formula, space group, system, method, remark, result
alpha-quartz SiO2, P3_221, "Sb-on-Si substitution (Sb(Si)), ground-state configuration in each charge state", HSE06, not checked against measurements, "formation enthalpy change ΔHf of the defect (q = -1, EF = E_VBM) at -1.5% hydrostatic volumetric strain 91 meV; formation enthalpy change ΔHf of the defect (q = -1, EF = E_VBM) at +1.5% hydrostatic volumetric strain -88 meV; strain-induced shift in formation energy under -2% in-plane biaxial strain on (001), q = -1, EF = E_VBM 157 meV; strain-induced shift in formation energy under +2% in-plane biaxial strain on (001), q = -1, EF = E_VBM -155 meV; strain-induced shift in formation energy for the lowest-energy defect orientation, uniaxial stress along [100], -1% strain, q = -1, EF = E_VBM 31 meV; strain-induced shift in formation energy for the lowest-energy defect orientation, uniaxial stress along [100], +1% strain, q = -1, EF = E_VBM -54 meV"
monoclinic HfO2, P2_1/c, "Hg-on-Hf substitution (Hg(Hf)), ground-state configuration in each charge state", HSE06, not checked against measurements, "formation enthalpy change ΔHf of the defect (q = -2, EF = E_VBM) at -1.5% hydrostatic volumetric strain 210 meV; formation enthalpy change ΔHf of the defect (q = -2, EF = E_VBM) at +1.5% hydrostatic volumetric strain -199 meV; strain-induced shift in formation energy under -2% in-plane biaxial strain on (001), q = -2, EF = E_VBM 529 meV; strain-induced shift in formation energy under +2% in-plane biaxial strain on (001), q = -2, EF = E_VBM -473 meV; change in defect formation energy at -1% strain under uniaxial stress along [100], charge state -2, Fermi level at the VBM 124 meV; change in defect formation energy at +1% strain under uniaxial stress along [100], charge state -2, Fermi level at the VBM -131 meV"
4H-SiC, P6_3mc, "vacancy–N complex (V(C)–N(C)), ground-state configuration in each charge state", HSE06, not checked against measurements, "ΔEf (q = 0) at a hydrostatic volume change ΔV/V0 = -1.5% -68 meV; ΔEf (q = 0) at a hydrostatic volume change ΔV/V0 = +1.5% 55 meV; formation energy at -2% (001) biaxial strain relative to the unstrained crystal, q = 0 -661 meV; strain-induced shift in formation energy for the lowest-energy defect orientation, uniaxial stress along [100], -1% strain, q = 0 -190 meV; strain-induced shift in formation energy for the lowest-energy defect orientation, uniaxial stress along [100], +1% strain, q = 0 -9 meV"
wurtzite AlN, P63mc, "interstitial H next to interstitial N, in its lowest form at each charge", HSE06, not checked against measurements, "formation enthalpy change ΔHf of the defect (q = +1, EF = E_VBM) at -1.5% hydrostatic volumetric strain 260 meV; formation enthalpy change ΔHf of the defect (q = +1, EF = E_VBM) at +1.5% hydrostatic volumetric strain -252 meV; strain-induced shift in formation energy under -2% in-plane biaxial strain on (001), q = +1, EF = E_VBM 340 meV; strain-induced shift in formation energy under +2% in-plane biaxial strain on (001), q = +1, EF = E_VBM -349 meV; strain-induced shift in formation energy for the lowest-energy defect orientation, uniaxial stress along [100], -1% strain, q = +1, EF = E_VBM 0 meV; strain-induced shift in formation energy for the lowest-energy defect orientation, uniaxial stress along [100], +1% strain, q = +1, EF = E_VBM -97 meV"